r2SCAN meta-GGA run on Si3N4, primary knock-on silicon atom, β-Si3N4 structure, bonded to 4 N, 182-atom cell at 0 K, kicked along [-0.11 -0.13 0.24 1], 23° from pointing at a bonded neighbour, on a line that passes 0.7 Å from the N atom 1.6 Å ahead, one trajectory after a recoil of 56.3 eV (remark: not checked against measurements) finished: excess energy of the relaxed damaged cell over the undamaged cell = 10.37 eV